Simulation summary

PBEsol predicts that ordered Ga0.25Al0.75N in Cm (Cm-ordered) has a relative energy vs. the Pm ordering with 38% heteroatomic pairs of 0.804 meV/atom. LDA gives ordered Mg0.25Zn0.75O in Cm (P3m1-ordered) a relative energy vs. the Pm ordering with 38% heteroatomic pairs of 2.208 meV/atom.